Calculated properties

| formula | space group | case | theory | remark | result |
|---|---|---|---|---|---|
| Ta | Im-3m | (110) surface, 13.9 Å film | r²SCAN+rVV10 | - | D(E) averaged from about 0.2 eV below to about 0.2 eV above E_F 1.222 states/eV per atom |
| InGa4P4Sb | Cm | neutral Ga vacancy (site 3 of 4), 30-atom cell | PBE | doubtful: the moment doesn't fit the electron count, so bands are partly filled on this k-mesh | total spin moment m_s of the cell 1.662 μ_B; largest local magnetic moment (spin contribution) 0.210 μ_B |
| NbWSe4 | P-3m1 | Mo substituting for W, 1 in 6 | LDA | - | D(E) averaged from about 0.4 eV below to about 0.4 eV above E_F 0.387 states/eV per atom |
| Cu2Al3 | P-3m1 | Pt substituting for Cu, 1 in 12 | PBEsol | - | substitution energy E_sub -2.18 eV |
| Ga2AlAs3 | Imm2, no. 44 | - | HSE06@PBE | - | calculated width of the largest electronic gap close to E_F 1.347 eV; calculated electronic gap between occupied and empty levels 1.347 eV |
| Be2CdZnTe3Se | Cm | (010) surface, 4.1 Å film | r²SCAN | - | calculated band gap 3.10 eV |
| CoAuPb4 | I422, no. 97 | (100) surface, 6.9 Å thick film | PBEsol | - | WF 3.65 eV |
| Pd2Se3S | Pc, no. 7 | - | optB88-vdW | doubtful | D(E) averaged from about 0.4 eV below to about 0.4 eV above E_F 0.230 states/eV per atom |
| cubic Laves phase CaAl2 | - | - | RPBE+D3 | - | D(E) averaged from about 0.4 eV below to about 0.4 eV above E_F 0.515 states/eV per atom |
| PtPd5Si3 | Amm2, no. 38 | (010) surface, 11.1 Å thick film | MACE-MPA-0 (machine-learned potential) | - | E_surf 1.42 J m⁻² |
| Ga3Sn | Cm | (010) surface, 7.8 Å film | PBE | - | E_surf 0.22 J m⁻² |
| alpha-Li3N | - | neutral v_Li center (6-fold site), supercell size: 32 atoms | LDA | - | largest local magnetic moment (spin contribution) 0.244 μ_B |
| ScInAl2O6 | R3, no. 146 | - | SevenNet-l3i5+D3(BJ) (machine-learned potential) | - | arithmetic mean of the Voigt and Reuss shear moduli 95.84 GPa; Hill Young's modulus E_H 244.2 GPa; maximum zone-centre phonon frequency ω_max of the modelled cell 692.1 cm^-1; mixing energy relative to InAlO3 and ScAlO3 in the R3c structure 4.401 meV/atom; Poisson's ratio from the Hill-averaged bulk and shear moduli 0.274; v_L (polycrystal) 7.765 km s⁻¹ |
| In2GaP2Sb | P3m1, no. 156 | (11-20) surface, 4.3 Å thick film | HSE06 | - | valence band maximum below the vacuum level 5.66 eV |
| Si2SnGe | Pmm2 | - | GFN1-xTB (tight binding) | - | arithmetic mean of the Voigt and Reuss shear moduli 28.88 GPa; Hill Young's modulus E_H 77.00 GPa; mixing energy relative to SiGe and SiSn in the Pmma structure -97.42 meV/atom |
| InAl2GaO6 | R3, no. 146 | - | PBE+D3(BJ) | doubtful: it includes the strain energy of another functional's geometry | formation energy from the elements -2.36 eV atom⁻¹ |